First-principles data

Na4MoSe5 [P1] / r²SCAN / atomic volume: 26 A^3/atom
AlAg3 [Pm-3m], nonmagnetic calculation / r²SCAN / atomic volume: 17 A^3/atom